DFT results

the RPA on a reaction (on r2SCAN's orbitals) run on α-MnAs (P63/mmc), reaction: uptake_N2 finished: energy released by reactive uptake of N2 in the random-phase approximation = 0.16 eV per molecule
the RPA on a reaction (on r2SCAN's orbitals, with some energies from r2SCAN) run on AsCa2CuGe2 (P3m1, trigonal), reaction: uptake_N2 (remark: from its rivals) finished: energy released by reactive uptake of N2 in the random-phase approximation = 1.68 eV per molecule